First-principles data

| Compound | Space group | System | Theory | Remark | Work function [eV] |
|---|---|---|---|---|---|
| tetragonal Al₂Os(110) surface | #139 | 8.9-Å-thick slab | TASK | - | 4.3 |
| tetragonal PdNb₂(101) surface | #140 | 9.9-Å-thick slab | r²SCAN | - | 4.1 |
| hexagonal AgAu(112̄0) surface | #187 | 4.3-Å-thick slab | r2SCAN+rVV10 | doubtful | 4.9 |
| monoclinic Nb₂PtS₄Se₂ | #12 | nanosheet, 1-layer | GGA-PBEsol | - | 5.3 |
| cubic Au₁₂Ge(001) surface | #204 | 3.8-Å-thick slab | HSE06 | - | 5.3 |
| orthorhombic Pb₅Ba₃(110) surface | #63 | 14.0-Å-thick slab | GGA-PBEsol | - | 3.0 |
| tetragonal Al₄InRh₅(101) surface | #123 | 8.7-Å-thick slab | HSE06 | - | 3.7 |
| hexagonal In₂La₆Sb(101̄0) surface | #189 | 7.5-Å-thick slab | r²SCAN | - | 3.1 |